Computed values

We ran PET-OMat-S (machine-learned potential) on WNi3 (P63/mmc) (+3.6% biaxial strain in the (11-20) plane) and found that its volume is 12.4 Å³/atom.
When ordered Ta0.75Nb0.25Ru (I4/mmm) (uniaxial strain ε = +0.8% along [110]) is calculated with vdW-DF3-opt2, the density of states within about 0.2 eV of the Fermi level is 0.854 states/eV per atom.
When francium titanium hydride (Fr2TiH6) (P-3m1) is calculated with HSE06, the calculated smallest direct gap is 3.053 eV, the shear modulus (Hill average) is 5.94 GPa, the Young's modulus (Hill average) is 15.06 GPa, the elastic constant C11 is 27.92 GPa, the elastic constant C12 is 9.58 GPa and the elastic constant C13 is 4.91 GPa.
When hafnium niobium oxide (HfNbO4) (Pc) is calculated with SevenNet-0 (machine-learned potential), the shear modulus (Hill average) is 73.34 GPa, the Young's modulus (Hill average) is 193.9 GPa, the Poisson's ratio (Hill average) is 0.322, the longitudinal speed of sound in a polycrystal is 5.794 km/s, the transverse speed of sound in a polycrystal is 2.969 km/s and the elastic Debye temperature is 443.1 K.
We ran rVV10 on C10H6Se2 (P-1) (at 0.5 GPa) and found that its electron effective mass is 1.26 m_e.
When francium chromium fluoride (FrCrF6) (R-3m) (spins antiparallel between neighbouring (10-11) planes) is calculated with r²SCAN, the magnetic moment is 0.00 μB/atom.
When intermetallic Ba6MgLi (I4/mmm) is calculated with GGA-PBEsol, the lowest optical phonon at the zone centre (negative if imaginary) is 40.42 cm⁻¹.
When AuAgIn2 (P3m1) is calculated with TPSS (remark: doubtful), the mean Fermi velocity is 7.982 10⁵ m/s.
We ran HSE06 on strontium gold antimonide (Sr4Au3Sb) (I4/mmm) ((001)-plane biaxial strain: -1%) and found that its calculated band gap is 0.00 eV.
When Tl2SnI6 (Fm-3m) is calculated with SevenNet-l3i5 (machine-learned potential), the formation energy is -0.57 eV/atom.
When RbYIn2I6 (R3) is calculated with GW (G₀W₀@r2SCAN), the calculated band gap is 4.34 eV.
We ran r²SCAN on Ba2PtFeZn6 (Fm-3m) (at 2 GPa) and found that its lattice constant a is 9.531 Å, its density is 7.042 g/cm³, its mean distance to the nearest neighbour is 2.525 Å, its shortest distance from Pt to its first shell of neighbours is 2.475 Å, its longest distance from Pt to its first shell of neighbours is 2.475 Å and its change in volume is -2.755 %.